First-principles data

| formula | space group | case | theory | result |
|---|---|---|---|---|
| Tc2Os3C | P-6m2, hexagonal | wavelength: 633, thickness: 10 | r²SCAN | minimum plasma energy over polarizations 6.41 eV; median-to-maximum ratio of the plasma frequencies along the three principal axes 0.89; 633 nm reflectivity 52 %; −Re(ε)/Im(ε) at a wavelength of 633 nm 0.00; lightness in CIE L*a*b* colour space 79; CIE a* 1 |
| Ac4AsS3 | I4/mmm | - | r²SCAN | minimum plasma energy over polarizations 4.91 eV; median-to-maximum ratio of the plasma frequencies along the three principal axes 1; solar-weighted absorptance of a planar surface 43 %; luminous transmittance in daylight (200 nm film) 8 %; −Re(ε)/Im(ε) at a wavelength of 555 nm 0.00; 555 nm reflectivity 6 % |
| Mg4Pd5Sn4 | P-43m, cubic | wavelength: 633, thickness: 10 | PBEsol | minimum plasma energy over polarizations 5.98 eV; median-to-maximum ratio of the plasma frequencies along the three principal axes 1; spectral width of the transparent region above the lowest plasmon frequency 0.00 eV; 633 nm reflectivity 82 %; −Re(ε)/Im(ε) at a wavelength of 633 nm 2.93; lightness in CIE L*a*b* colour space 78 |
| Ta3SeS8 | P2_1/m, monoclinic | - | r²SCAN | minimum plasma energy over polarizations 0.53 eV; median-to-maximum ratio of the plasma frequencies along the three principal axes 0.24; solar-weighted absorptance of a planar surface 66 %; −Re(ε)/Im(ε) at a wavelength of 1064 nm 0.00; 1064 nm reflectivity 29 %; variation of reflectance R with polarisation at 1064 nm 13 points |
| PtAu2Al6 | P-3m1, trigonal | - | r²SCAN | minimum plasma energy over polarizations 6.78 eV; median-to-maximum ratio of the plasma frequencies along the three principal axes 1; solar-weighted absorptance of a planar surface 23 %; luminous transmittance in daylight (10 nm film) 69 %; −Re(ε)/Im(ε) at a wavelength of 633 nm 3.79; 633 nm reflectivity 87 % |
| Li5MgHf18N24 | Cm, monoclinic | - | r²SCAN | minimum plasma energy over polarizations 3.27 eV; median-to-maximum ratio of the plasma frequencies along the three principal axes 0.77; solar-weighted absorptance of a planar surface 53 %; luminous transmittance in daylight (10 nm film) 82 %; −Re(ε)/Im(ε) at a wavelength of 633 nm 0.10; 633 nm reflectivity 27 % |
| Ba2PbBiO6 | R-3 | - | r²SCAN+rVV10 | minimum plasma energy over polarizations 3.42 eV; median-to-maximum ratio of the plasma frequencies along the three principal axes 0.97; solar-weighted absorptance of a planar surface 66 %; luminous transmittance in daylight (200 nm film) 31 %; −Re(ε)/Im(ε) at a wavelength of 555 nm 0.00; 555 nm reflectivity 10 % |
| CaAlZr6N8 | P3m1, trigonal | - | r²SCAN | minimum plasma energy over polarizations 0.28 eV; median-to-maximum ratio of the plasma frequencies along the three principal axes 1; solar-weighted absorptance of a planar surface 23 %; luminous transmittance in daylight (10 nm film) 86 %; −Re(ε)/Im(ε) at a wavelength of 800 nm 14.66; 800 nm reflectivity 97 % |
| CaN4 | I4/mmm, tetragonal | wavelength: 633, thickness: 10 | r²SCAN | minimum plasma energy over polarizations 2.43 eV; median-to-maximum ratio of the plasma frequencies along the three principal axes 1; spectral width of the transparent region above the lowest plasmon frequency 1.30 eV; 633 nm reflectivity 64 %; −Re(ε)/Im(ε) at a wavelength of 633 nm 2.25; lightness in CIE L*a*b* colour space 80 |
| YSiS | P3m1 | wavelength: 633, thickness: 10 | PBEsol | minimum plasma energy over polarizations 0.37 eV; median-to-maximum ratio of the plasma frequencies along the three principal axes 1; spectral width of the transparent region above the lowest plasmon frequency 0.00 eV; 633 nm reflectivity 14 %; −Re(ε)/Im(ε) at a wavelength of 633 nm 0.00; lightness in CIE L*a*b* colour space 49 |
| ScW2C3 | P6_3/mmc, hexagonal | wavelength: 633, thickness: 10 | PBEsol | minimum plasma energy over polarizations 3.77 eV; median-to-maximum ratio of the plasma frequencies along the three principal axes 1; 633 nm reflectivity 34 %; −Re(ε)/Im(ε) at a wavelength of 633 nm 0.00; lightness in CIE L*a*b* colour space 69; CIE a* -4 |
| Ba2TaO4 | P4/mmm | - | r²SCAN | minimum plasma energy over polarizations 0.78 eV; median-to-maximum ratio of the plasma frequencies along the three principal axes 1; solar-weighted absorptance of a planar surface 54 %; luminous transmittance in daylight (10 nm film) 96 %; −Re(ε)/Im(ε) at a wavelength of 633 nm 0.06; 633 nm reflectivity 22 % |
| Ca4InO5 | I4/m, tetragonal | - | r²SCAN | minimum plasma energy over polarizations 0.62 eV; median-to-maximum ratio of the plasma frequencies along the three principal axes 0.16; solar-weighted absorptance of a planar surface 74 %; luminous transmittance in daylight (10 nm film) 97 %; −Re(ε)/Im(ε) at a wavelength of 633 nm 0.00; 633 nm reflectivity 11 % |
| Ba3LaZr2Ti2N8 | Cm, monoclinic | - | r²SCAN+rVV10 | minimum plasma energy over polarizations 1.74 eV; median-to-maximum ratio of the plasma frequencies along the three principal axes 0.96; solar-weighted absorptance of a planar surface 75 %; luminous transmittance in daylight (10 nm film) 74 %; −Re(ε)/Im(ε) at a wavelength of 1550 nm 1.70; 1550 nm reflectivity 52 % |
| CaTi3N4 | R-3m, rhombohedral | - | r²SCAN | minimum plasma energy over polarizations 3.25 eV; median-to-maximum ratio of the plasma frequencies along the three principal axes 1; solar-weighted absorptance of a planar surface 48 %; luminous transmittance in daylight (200 nm film) 3 %; −Re(ε)/Im(ε) at a wavelength of 555 nm 0.00; 555 nm reflectivity 16 % |
| Nd3Th4N7 | R3, rhombohedral | - | r²SCAN | minimum plasma energy over polarizations 4.72 eV; median-to-maximum ratio of the plasma frequencies along the three principal axes 1; solar-weighted absorptance of a planar surface 42 %; luminous transmittance in daylight (10 nm film) 89 %; −Re(ε)/Im(ε) at a wavelength of 633 nm 1.30; 633 nm reflectivity 53 % |